Relaxed structures from a DFT study of Pd on Ir's site at the 1/2⟨110⟩ 60° dislocation in Ir (Fm-3m)

They can include metastable forms and reference structures, such as a clean host or a free molecule. Learned potentials proposed many of the starting structures, and made any amorphous part.

The defect in the dipole's cell (Ir629Pd), relaxed in PBEsol with the first 429 atoms held:
630
Lattice="41.2196 0 -0.6772 1.2199 26.5685 0.7014 0 0 8.1259" pbc="T T T"
Ir 29.19 1.041 -0.292
Ir 24.336 1.26 -0.314
Ir 26.027 3.374 -0.24
Ir 27.737 5.492 -0.171
Ir 22.82 5.698 -0.175
Ir 24.94 7.872 -0.109
Ir 20.484 8.04 -0.073
Ir 26.536 10.019 -0.053
Ir 41.806 18.627 -0.056
Ir 16.011 7.983 0.024
Ir 21.998 10.23 -0.01
Ir 28.119 12.183 -0.007
Ir 23.564 12.403 0.025
Ir 29.71 14.351 0.036
Ir 17.475 10.246 0.074
Ir 19.005 12.484 0.07
Ir 25.146 14.57 0.064
Ir 15.953 14.682 0.139
Ir 20.551 14.695 0.09
Ir 31.289 16.51 0.081
Ir 26.728 16.74 0.107
Ir 22.118 16.889 0.12
Ir 37.31 18.581 0.092
Ir 32.864 18.65 0.14
Ir 12.946 10.178 0.213
Ir 14.444 12.432 0.158
Ir 11.351 14.57 0.23
Ir 28.342 18.902 0.157
Ir 23.715 19.074 0.159
Ir 35.217 20.875 0.216
Ir 30.177 21.048 0.21
Ir 25.382 21.24 0.206
Ir 11.497 7.925 0.259
Ir 9.859 12.287 0.304
Ir 40.238 20.882 0.269
Ir 36.831 23.016 0.337
Ir 31.897 23.159 0.285
Ir 27.056 23.379 0.269
Ir 28.732 25.497 0.338
Ir 23.893 25.694 0.313
Ir 8.376 9.992 0.387
Ir 6.76 14.384 0.36
Ir 3.665 16.476 0.445
Ir 33.594 25.281 0.363
Ir 41.779 23.073 0.463
Ir 7.292 1.122 0.678
Ir 8.803 3.365 0.669
Ir 10.305 5.602 0.677
Ir 12.145 1.304 0.775
Ir 17.028 1.386 0.948
Ir 13.699 3.519 0.879
Ir 21.9 1.357 1.022
Ir 18.641 3.585 1.041
Ir 26.766 1.15 1.052
Ir 28.447 3.265 1.122
Ir 23.597 3.489 1.104
Ir 15.245 5.711 1.092
Ir 25.317 5.599 1.183
Ir 20.22 5.746 1.175
Ir 27.206 7.746 1.238
Ir 18.258 8.008 1.315
Ir 22.705 7.995 1.259
Ir 24.265 10.141 1.319
Ir 3.972 20.985 1.343
Ir 19.733 10.259 1.379
Ir 25.842 12.299 1.363
Ir 21.284 12.469 1.398
Ir 27.432 14.466 1.405
Ir 22.851 14.649 1.43
Ir 39.549 18.618 1.397
Ir 5.482 23.209 1.39
Ir 6.988 25.452 1.382
Ir 13.752 7.978 1.495
Ir 15.216 10.219 1.49
Ir 16.726 12.467 1.462
Ir 13.652 14.636 1.533
Ir 18.251 14.704 1.465
Ir 29.015 16.632 1.451
Ir 24.428 16.827 1.468
Ir 15.171 16.891 1.512
Ir 19.802 16.921 1.481
Ir 35.088 18.574 1.476
Ir 30.62 18.785 1.506
Ir 12.038 19.034 1.535
Ir 26.037 19 1.513
Ir 16.707 19.131 1.51
Ir 21.382 19.122 1.511
Ir 8.789 21.141 1.481
Ir 13.537 21.285 1.504
Ir 18.272 21.353 1.531
Ir 10.291 23.387 1.456
Ir 15.081 23.522 1.514
Ir 11.82 25.629 1.454
Ir 12.154 12.372 1.579
Ir 9.054 14.484 1.645
Ir 10.546 16.768 1.584
Ir 7.398 18.868 1.626
Ir 32.638 20.94 1.566
Ir 37.769 20.859 1.583
Ir 27.77 21.151 1.564
Ir 23.007 21.306 1.554
Ir 29.471 23.274 1.63
Ir 24.653 23.467 1.613
Ir 19.867 23.557 1.579
Ir 16.652 25.742 1.564
Ir 21.483 25.749 1.647
Ir 9.222 7.81 1.74
Ir 10.664 10.097 1.656
Ir 7.565 12.187 1.735
Ir 5.95 16.577 1.71
Ir 39.316 23.04 1.737
Ir 34.341 23.053 1.656
Ir 31.159 25.386 1.703
Ir 26.309 25.604 1.682
Ir 2.84 18.652 1.851
Ir 9.719 1.218 2.072
Ir 11.224 3.461 2.081
Ir 14.583 1.353 2.225
Ir 19.468 1.397 2.347
Ir 16.165 3.555 2.34
Ir 12.782 5.647 2.277
Ir 29.19 1.041 2.416
Ir 24.336 1.26 2.395
Ir 21.138 3.581 2.435
Ir 1.477 20.935 2.418
Ir 26.027 3.374 2.469
Ir 27.737 5.492 2.538
Ir 17.706 5.741 2.507
Ir 22.82 5.698 2.534
Ir 24.94 7.872 2.6
Ir 20.484 8.04 2.636
Ir 16.011 7.983 2.732
Ir 26.536 10.019 2.656
Ir 21.998 10.23 2.698
Ir 28.119 12.183 2.702
Ir 23.564 12.403 2.733
Ir 29.71 14.351 2.745
Ir 41.806 18.627 2.653
Ir 3.046 23.114 2.665
Ir 17.475 10.246 2.783
Ir 19.005 12.484 2.778
Ir 25.146 14.57 2.772
Ir 15.953 14.682 2.848
Ir 20.551 14.695 2.799
Ir 31.289 16.51 2.79
Ir 26.728 16.74 2.816
Ir 17.486 16.921 2.847
Ir 22.118 16.889 2.828
Ir 37.31 18.581 2.8
Ir 32.864 18.65 2.849
Ir 6.395 21.055 2.807
Ir 11.166 21.22 2.848
Ir 7.888 23.301 2.78
Ir 12.688 23.464 2.837
Ir 9.407 25.544 2.772
Ir 12.946 10.178 2.922
Ir 14.444 12.432 2.867
Ir 11.351 14.57 2.938
Ir 12.857 16.839 2.896
Ir 28.342 18.902 2.866
Ir 9.711 18.96 2.923
Ir 14.371 19.093 2.871
Ir 19.045 19.142 2.863
Ir 23.715 19.074 2.867
Ir 35.217 20.875 2.925
Ir 30.177 21.048 2.919
Ir 25.382 21.24 2.915
Ir 15.905 21.333 2.87
Ir 20.639 21.343 2.898
Ir 17.475 23.554 2.904
Ir 14.233 25.7 2.857
Ir 11.497 7.925 2.968
Ir 9.859 12.287 3.013
Ir 8.244 16.68 2.993
Ir 40.238 20.882 2.977
Ir 36.831 23.016 3.045
Ir 31.897 23.159 2.993
Ir 27.056 23.379 2.977
Ir 22.258 23.529 2.953
Ir 28.732 25.497 3.046
Ir 23.893 25.694 3.022
Ir 19.07 25.762 2.969
Ir 8.376 9.992 3.096
Ir 6.76 14.384 3.069
Ir 5.106 18.754 3.079
Ir 33.594 25.281 3.072
Ir 3.665 16.476 3.154
Ir 41.779 23.073 3.171
Ir 7.292 1.122 3.386
Ir 8.803 3.365 3.377
Ir 10.305 5.602 3.386
Ir 12.145 1.304 3.484
Ir 13.699 3.519 3.587
Ir 17.028 1.386 3.657
Ir 21.9 1.357 3.731
Ir 18.641 3.585 3.749
Ir 26.766 1.15 3.761
Ir 28.447 3.265 3.831
Ir 23.597 3.489 3.813
Ir 15.245 5.711 3.801
Ir 25.317 5.599 3.892
Ir 20.22 5.746 3.883
Ir 27.206 7.746 3.947
Ir 18.258 8.008 4.023
Ir 22.705 7.995 3.968
Ir 24.265 10.141 4.028
Ir 19.733 10.259 4.088
Ir 25.842 12.299 4.071
Ir 21.284 12.469 4.106
Ir 27.432 14.466 4.114
Ir 22.851 14.649 4.139
Ir 39.549 18.618 4.106
Ir 3.972 20.985 4.051
Ir 5.482 23.209 4.098
Ir 6.988 25.452 4.091
Ir 13.752 7.978 4.203
Ir 15.216 10.219 4.199
Ir 16.726 12.467 4.17
Ir 13.652 14.636 4.241
Ir 18.251 14.704 4.174
Ir 29.015 16.632 4.16
Ir 24.428 16.827 4.177
Ir 15.171 16.891 4.221
Ir 19.802 16.921 4.19
Ir 35.088 18.574 4.184
Ir 30.62 18.785 4.215
Ir 12.038 19.034 4.244
Ir 26.037 19 4.222
Ir 16.707 19.132 4.218
Ir 21.382 19.122 4.219
Ir 8.789 21.141 4.19
Ir 13.537 21.285 4.213
Ir 18.272 21.353 4.239
Ir 10.291 23.387 4.164
Ir 15.081 23.522 4.222
Ir 11.82 25.629 4.163
Ir 12.154 12.372 4.288
Ir 10.546 16.768 4.292
Ir 7.398 18.868 4.335
Ir 32.638 20.94 4.275
Ir 37.769 20.859 4.292
Ir 27.77 21.151 4.273
Ir 23.007 21.306 4.263
Ir 29.471 23.274 4.339
Ir 24.653 23.467 4.322
Ir 19.867 23.557 4.287
Ir 16.652 25.742 4.273
Ir 9.222 7.81 4.449
Ir 10.664 10.097 4.365
Ir 7.565 12.187 4.444
Ir 9.054 14.484 4.353
Ir 5.95 16.577 4.419
Ir 39.316 23.04 4.446
Ir 34.341 23.053 4.365
Ir 31.159 25.386 4.411
Ir 26.309 25.604 4.39
Ir 21.483 25.749 4.355
Ir 2.84 18.652 4.56
Ir 9.719 1.218 4.78
Ir 11.224 3.461 4.79
Ir 14.583 1.353 4.933
Ir 16.165 3.555 5.048
Ir 12.782 5.647 4.985
Ir 29.19 1.041 5.125
Ir 24.336 1.26 5.103
Ir 19.468 1.397 5.056
Ir 21.138 3.581 5.144
Ir 1.477 20.935 5.127
Ir 26.027 3.374 5.178
Ir 27.737 5.492 5.246
Ir 17.706 5.741 5.216
Ir 22.82 5.698 5.243
Ir 24.94 7.872 5.308
Ir 20.484 8.04 5.344
Ir 16.011 7.983 5.441
Ir 26.536 10.019 5.365
Ir 21.998 10.23 5.407
Ir 28.119 12.183 5.411
Ir 23.564 12.403 5.442
Ir 41.806 18.627 5.361
Ir 3.046 23.114 5.374
Ir 17.475 10.246 5.492
Ir 19.005 12.484 5.487
Ir 29.71 14.351 5.454
Ir 25.146 14.57 5.481
Ir 20.551 14.695 5.508
Ir 31.289 16.51 5.499
Ir 26.728 16.74 5.525
Ir 22.118 16.889 5.537
Ir 37.31 18.581 5.509
Ir 6.395 21.055 5.516
Ir 7.888 23.301 5.489
Ir 12.688 23.464 5.546
Ir 9.407 25.544 5.481
Ir 12.946 10.178 5.63
Ir 14.444 12.432 5.576
Ir 11.351 14.57 5.647
Ir 15.953 14.682 5.556
Ir 12.857 16.839 5.605
Ir 17.486 16.921 5.556
Ir 32.864 18.65 5.557
Ir 28.342 18.902 5.574
Ir 9.711 18.96 5.631
Ir 14.371 19.093 5.58
Ir 19.045 19.142 5.572
Ir 23.715 19.074 5.576
Ir 35.217 20.875 5.634
Ir 30.177 21.048 5.628
Ir 11.166 21.22 5.557
Ir 25.382 21.24 5.623
Ir 15.905 21.333 5.579
Ir 20.639 21.343 5.607
Ir 17.475 23.554 5.613
Ir 14.233 25.7 5.565
Ir 11.497 7.925 5.676
Ir 9.859 12.287 5.722
Ir 8.244 16.68 5.702
Ir 40.238 20.882 5.686
Ir 31.897 23.159 5.702
Ir 27.056 23.379 5.686
Ir 22.258 23.529 5.662
Ir 23.893 25.694 5.73
Ir 19.07 25.762 5.678
Ir 8.376 9.992 5.804
Ir 6.76 14.384 5.778
Ir 5.106 18.754 5.788
Ir 36.831 23.016 5.754
Ir 33.594 25.281 5.78
Ir 28.732 25.497 5.755
Ir 3.665 16.476 5.862
Ir 41.779 23.073 5.88
Ir 7.292 1.122 6.095
Ir 8.803 3.365 6.086
Ir 10.305 5.602 6.094
Ir 12.145 1.304 6.192
Ir 13.699 3.519 6.296
Ir 17.028 1.386 6.366
Ir 21.9 1.357 6.439
Ir 26.766 1.15 6.47
Ir 28.447 3.265 6.539
Ir 23.597 3.489 6.521
Ir 18.641 3.585 6.458
Ir 15.245 5.711 6.509
Ir 25.317 5.599 6.6
Ir 20.22 5.746 6.592
Ir 27.206 7.746 6.655
Ir 18.258 8.008 6.732
Ir 22.705 7.995 6.677
Ir 24.265 10.141 6.737
Ir 19.733 10.259 6.796
Ir 25.842 12.299 6.78
Ir 21.284 12.469 6.815
Ir 27.432 14.466 6.823
Ir 22.851 14.649 6.848
Ir 39.549 18.618 6.814
Ir 3.972 20.985 6.76
Ir 5.482 23.209 6.807
Ir 6.988 25.452 6.799
Ir 13.752 7.978 6.912
Ir 15.216 10.219 6.908
Ir 16.726 12.467 6.879
Ir 18.251 14.704 6.882
Ir 29.015 16.632 6.869
Ir 24.428 16.827 6.886
Ir 15.171 16.891 6.929
Ir 19.802 16.921 6.899
Ir 35.088 18.574 6.893
Ir 30.62 18.785 6.923
Ir 26.037 19 6.931
Ir 16.707 19.132 6.927
Ir 21.382 19.122 6.928
Ir 8.789 21.141 6.899
Ir 13.537 21.285 6.922
Ir 18.272 21.353 6.948
Ir 10.291 23.387 6.873
Ir 15.081 23.522 6.931
Ir 11.82 25.629 6.871
Ir 12.154 12.372 6.997
Ir 13.652 14.636 6.95
Ir 10.546 16.768 7.001
Ir 7.398 18.868 7.043
Ir 12.038 19.034 6.952
Ir 32.638 20.94 6.983
Ir 37.769 20.859 7.001
Ir 27.77 21.151 6.981
Ir 23.007 21.306 6.971
Ir 29.471 23.274 7.048
Ir 24.653 23.467 7.03
Ir 19.867 23.557 6.996
Ir 16.652 25.742 6.982
Ir 10.664 10.097 7.074
Ir 9.054 14.484 7.062
Ir 5.95 16.577 7.128
Ir 34.341 23.053 7.074
Ir 31.159 25.386 7.12
Ir 26.309 25.604 7.099
Ir 21.483 25.749 7.064
Ir 9.222 7.81 7.158
Ir 7.565 12.187 7.153
Ir 39.316 23.04 7.155
Ir 2.84 18.652 7.269
Ir 9.719 1.218 7.489
Ir 11.224 3.461 7.498
Ir 14.583 1.353 7.642
Ir 12.782 5.647 7.694
Ir 19.468 1.397 7.765
Ir 16.165 3.555 7.757
Ir 1.477 20.935 7.836
Ir 21.138 3.581 7.852
Ir 17.706 5.741 7.925
Ir 3.046 23.114 8.083
Ir 6.395 21.055 8.225
Ir 7.888 23.301 8.198
Ir 9.407 25.544 8.19
Ir 12.857 16.839 8.313
Ir 17.486 16.921 8.265
Ir 9.711 18.96 8.34
Ir 14.371 19.093 8.289
Ir 19.045 19.142 8.28
Ir 11.166 21.22 8.266
Ir 15.905 21.333 8.287
Ir 20.639 21.343 8.316
Ir 12.688 23.464 8.254
Ir 17.475 23.554 8.321
Ir 14.233 25.7 8.274
Ir 8.244 16.68 8.411
Ir 22.258 23.529 8.371
Ir 19.07 25.762 8.387
Ir 5.106 18.754 8.497
Ir 34.023 0.877 -0.261
Ir 38.848 0.854 -0.192
Ir 35.644 3.058 -0.193
Ir 30.853 3.17 -0.224
Ir 32.509 5.322 -0.164
Ir 40.429 3.067 -0.132
Ir 37.231 5.236 -0.144
Ir 34.146 7.499 -0.118
Pd 38.821 7.466 -0.115
Ir 29.502 7.64 -0.12
Ir 35.741 9.688 -0.086
Ir 40.377 9.721 -0.11
Ir 31.114 9.81 -0.072
Ir 37.292 11.904 -0.064
Ir 38.824 14.133 -0.053
Ir 40.341 16.378 -0.074
Ir 32.692 11.983 -0.032
Ir 34.266 14.157 0.003
Ir 35.823 16.353 0.028
Ir 5.271 12.091 0.448
Ir 38.462 25.214 0.426
Ir 2.275 7.55 0.545
Ir 6.922 7.704 0.469
Ir 3.774 9.812 0.504
Ir 2.17 14.207 0.517
Ir 2.462 0.95 0.603
Ir 3.997 3.19 0.607
Ir 0.753 5.307 0.563
Ir 5.505 5.436 0.586
Ir 0.67 11.95 0.553
Ir 36.43 0.845 1.119
Ir 31.609 0.942 1.074
Ir 33.25 3.096 1.143
Ir 38.034 3.047 1.187
Ir 39.62 5.247 1.235
Ir 34.878 5.273 1.199
Ir 30.13 5.398 1.186
Ir 36.468 7.47 1.247
Ir 41.174 7.499 1.242
Ir 31.816 7.558 1.235
Ir 33.42 9.738 1.275
Ir 38.046 9.7 1.269
Ir 28.818 9.905 1.29
Ir 34.991 11.925 1.309
Ir 39.591 11.917 1.267
Ir 30.401 12.074 1.334
Ir 36.545 14.125 1.335
Ir 41.104 14.161 1.255
Ir 38.083 16.354 1.339
Ir 2.131 25.278 1.272
Ir 31.986 14.24 1.375
Ir 33.557 16.404 1.414
Ir 36.026 25.219 1.743
Ir 6.08 9.894 1.808
Ir 4.465 14.287 1.794
Ir 40.907 25.241 1.844
Ir 0.049 0.884 1.905
Ir 1.603 3.119 1.933
Ir 3.131 5.361 1.929
Ir 4.605 7.619 1.872
Ir 1.464 9.748 1.896
Ir 2.973 12.012 1.861
Ir 1.386 16.411 1.886
Ir 4.875 1.032 1.997
Ir 6.399 3.274 1.99
Ir 7.893 5.521 1.959
Ir 34.019 0.873 2.447
Ir 38.848 0.853 2.517
Ir 35.643 3.056 2.515
Ir 30.854 3.17 2.485
Ir 32.508 5.322 2.545
Ir 40.428 3.07 2.573
Ir 37.25 5.259 2.559
Ir 34.149 7.5 2.587
Ir 38.822 7.47 2.614
Ir 29.501 7.641 2.589
Ir 35.733 9.694 2.625
Ir 40.364 9.698 2.592
Ir 31.113 9.81 2.636
Ir 37.292 11.901 2.643
Ir 40.341 16.378 2.635
Ir 32.693 11.983 2.676
Ir 38.825 14.134 2.656
Ir 34.266 14.158 2.712
Ir 35.822 16.354 2.737
Ir 4.559 25.356 2.693
Ir 38.462 25.214 3.134
Ir 2.272 7.549 3.25
Ir 6.923 7.704 3.177
Ir 3.775 9.812 3.212
Ir 5.27 12.09 3.157
Ir 2.172 14.211 3.226
Ir 2.463 0.949 3.312
Ir 3.997 3.191 3.315
Ir 0.761 5.301 3.272
Ir 5.506 5.436 3.295
Ir 0.671 11.952 3.262
Ir 36.431 0.846 3.828
Ir 31.608 0.943 3.783
Ir 38.032 3.048 3.895
Ir 33.252 3.097 3.852
Ir 34.88 5.273 3.908
Ir 39.615 5.262 3.936
Ir 30.13 5.398 3.894
Ir 36.483 7.47 3.947
Ir 41.161 7.496 3.943
Ir 31.825 7.558 3.943
Ir 33.419 9.739 3.985
Ir 38.05 9.683 3.969
Ir 28.819 9.905 3.998
Ir 34.99 11.926 4.017
Ir 39.592 11.914 3.974
Ir 30.401 12.073 4.043
Ir 36.547 14.116 4.042
Ir 41.104 14.159 3.963
Ir 38.082 16.354 4.047
Ir 2.132 25.276 3.98
Ir 31.986 14.239 4.084
Ir 33.557 16.403 4.122
Ir 6.079 9.893 4.516
Ir 4.466 14.287 4.503
Ir 36.026 25.219 4.452
Ir 0.044 0.893 4.612
Ir 1.604 3.118 4.642
Ir 3.133 5.361 4.637
Ir 4.596 7.618 4.58
Ir 1.461 9.748 4.604
Ir 2.972 12.011 4.569
Ir 1.386 16.411 4.596
Ir 40.909 25.241 4.553
Ir 4.875 1.032 4.705
Ir 6.399 3.274 4.699
Ir 7.891 5.522 4.667
Ir 34.019 0.873 5.155
Ir 38.847 0.853 5.225
Ir 35.642 3.056 5.223
Ir 30.854 3.17 5.194
Ir 40.428 3.07 5.289
Ir 32.508 5.322 5.254
Ir 37.25 5.258 5.281
Ir 34.15 7.5 5.302
Ir 38.823 7.466 5.282
Ir 29.501 7.64 5.298
Ir 35.734 9.694 5.332
Ir 40.364 9.698 5.313
Ir 31.113 9.81 5.345
Ir 40.341 16.377 5.343
Ir 37.293 11.9 5.356
Ir 32.693 11.983 5.385
Ir 38.824 14.134 5.364
Ir 34.266 14.158 5.42
Ir 35.823 16.354 5.445
Ir 4.557 25.356 5.402
Ir 38.463 25.214 5.843
Ir 6.923 7.704 5.886
Ir 3.775 9.812 5.921
Ir 5.27 12.09 5.866
Ir 2.172 14.211 5.933
Ir 2.463 0.949 6.021
Ir 3.997 3.19 6.025
Ir 0.762 5.301 5.979
Ir 5.507 5.436 6.003
Ir 2.272 7.549 5.965
Ir 0.671 11.952 5.97
Ir 36.43 0.845 6.536
Ir 31.609 0.942 6.492
Ir 38.034 3.046 6.603
Ir 33.249 3.096 6.559
Ir 39.619 5.246 6.636
Ir 34.877 5.272 6.616
Ir 30.13 5.398 6.603
Ir 36.468 7.468 6.648
Ir 41.175 7.498 6.644
Ir 31.816 7.558 6.651
Ir 33.421 9.738 6.693
Ir 38.048 9.698 6.671
Ir 28.818 9.905 6.707
Ir 34.991 11.925 6.727
Ir 39.591 11.917 6.682
Ir 41.104 14.162 6.671
Ir 2.132 25.276 6.69
Ir 30.401 12.073 6.751
Ir 36.545 14.126 6.751
Ir 31.987 14.239 6.792
Ir 33.557 16.404 6.831
Ir 38.083 16.354 6.755
Ir 6.079 9.894 7.225
Ir 4.466 14.288 7.212
Ir 36.026 25.219 7.161
Ir 0.049 0.884 7.32
Ir 3.131 5.361 7.346
Ir 4.605 7.619 7.288
Ir 1.463 9.748 7.312
Ir 2.973 12.012 7.277
Ir 1.386 16.41 7.304
Ir 40.907 25.241 7.261
Ir 4.875 1.032 7.414
Ir 1.603 3.119 7.351
Ir 6.399 3.274 7.407
Ir 7.892 5.521 7.376
Ir 4.559 25.356 8.111
